First-principles data

| crystal | space group | case | method | vacuum work function [eV] |
|---|---|---|---|---|
| Zr4ZnGaC2(11-20) surface | P-6m2, hexagonal | slab thickness = 4.9 Å | DFT (r2SCAN) | 3.24 |